Computed values

crystal & symmetry & system & functional & cell volume per atom [Å³/atom] \\
\hline
CuAuSn & R-3m & - & HSE06 hybrid DFT & 19.3 \\
CoIrMnGe & F-43m & - & r2SCAN-L & 13.2 \\
ZnSiN2 & R3m & - & r2SCAN meta-GGA & 10.5 \\
ZrTiGe & I4/mmm & - & HISS & 17.9 \\
AgPtTa6 & Pm-3 & - & r2SCAN meta-GGA & 17.4 \\
InCu & P63/mmc & -1.5% uniaxial strain along [1-100] & r2SCAN+D3(BJ) & 18.2 \\
Mn2FeGa & P4/mmm & - & MACE-MPA-0 (machine-learned potential) & 12.8 \\
Cu2BiLaO2Te2 & P4mm & - & DFT (PBEsol) & 19.3 \\
HfTaNi4Si4 & Cmmm & at 10 GPa & DFT (PBEsol) & 12.3 \\
CdInSbSe & R3m & - & HSE06 hybrid DFT & 32.2 \\
MnNa3H6 & R-3 & -3.6% biaxial strain in the (11-20) plane & HSEsol & 10.0 \\
SnMn4Mg & F-43m & - & r2SCAN+rVV10 & 13.0 \\